First-principles data

crystal	symmetry	case	functional	remark	E_surf [J/m²]
Ca2YAg	P4mm	(1 1 0)-oriented surface, t_film = 12.9 Å	r²SCAN	-	0.7
AgCu4Zn5	P4/mmm	(1 1 0)-oriented surface, t_film = 6.0 Å	r²SCAN	-	1.3
MgCdSSe	Pmn21	(1 0 0)-oriented surface, t_film = 8.3 Å	LDA	doubtful: it includes the strain energy of another functional's geometry	0.5
La2Ni2Ga	Cmmm	(1 1 0)-oriented surface, t_film = 11.3 Å	GGA-PBEsol	-	1.3